Formula	Space group	measured	Functional	Result
TiTaNbC3	P3m1	-	GGA-PBE	density of states within about 0.2 eV of the Fermi level 0.316 states/eV per atom
Zr2Si (dizirconium silicide)	I4/mcm	a = 6.609 Å (tetragonal), density 5.99 g/cm³	GGA-PBEsol	lattice constant a 6.553 Å; lattice constant c 5.262 Å; density 6.189 g/cm³; mean distance to the nearest neighbour 2.743 Å; shortest distance between two atoms 2.631 Å
CaMnCoP2	I-4m2	-	GGA-PBEsol	lattice constant a 3.796 Å; lattice constant c 9.733 Å; density 5.114 g/cm³; mean distance to the nearest neighbour 2.355 Å; shortest distance between two atoms 2.195 Å
AlInGa2S6	R3	-	GGA-PBE	volume 19.5 Å³ per atom